First-principles data

With LAK on r2SCAN geometries, we obtain for a Ga atom (bonded to 6 O at 1.93 to 2.16 Å) in amorphous InGaZnO4 (cooled at 270 K/ps) (defect-free, quenched sample 1) (remark: such values missed their lab check; a learned potential made the glass) a ⁷¹Ga quadrupolar coupling constant C_Q of 5.8 MHz.